{"compound": "chalcopyrite MgGeAs2", "method": "DFT-PBEsol", "highest zone-centre vibration of the computed cell [cm⁻¹]": 288.5}
{"compound": "Cl1 Li1 O2", "space_group": "Cmcm", "method": "r2SCAN+D4", "lowest optical phonon at the zone centre (negative if imaginary) [cm⁻¹]": 51.48, "mean electronic relative permittivity": 2.611, "long-wavelength refractive index (mean over directions)": 1.616}
{"compound": "Rh6 Ti1 W1", "space_group": "P-6m2", "method": "MACE-MPA-0 (machine-learned potential)", "energy of formation [eV per atom]": -0.44}
{"compound": "Au1 O3 V1", "space_group": "Cm", "method": "optB88-vdW", "volume [Å³ per atom]": 15.9}